Computed values

SiC (silicon carbide) (P-6m2, no. 187), 2D sheet, 2 layers by DFT (LDA) (remark: doubtful) -> ionization potential 5.00 eV [observed: SiC (cubic, F-43m): ionisation energy 7 eV (photoemission threshold)]